Simulation summary

Ta cluster with 2 atoms on H-covered Si(111), at one H per top Si atom, lowest-energy configuration found, surface reaction allowed
functional: PBEsol
remark: the same calculation in r2SCAN+rVV10 missed its lab check; it reacts with the surface, and a lower structure may well be missing
binding energy per atom against isolated adatoms (positive if bound): 0.71 eV
energy per atom relative to the bulk metal: 2.48 eV
binding energy per atom against free atoms (positive if bound): 6.45 eV

adsorbed palladium cluster of 5 atoms on single-layer MoS₂, putative global minimum, unreacted with the surface
functional: PBEsol
remark: the same calculation in r2SCAN+rVV10 missed its lab check
binding energy per atom against isolated adatoms (positive if bound): 0.24 eV
energy to detach one atom as an isolated adatom: 0.33 eV
energy per atom relative to the bulk metal: 1.42 eV
binding energy per atom against free atoms (positive if bound): 3.02 eV
energy to split into adsorbed clusters of 3 and 2 atoms: 0.57 eV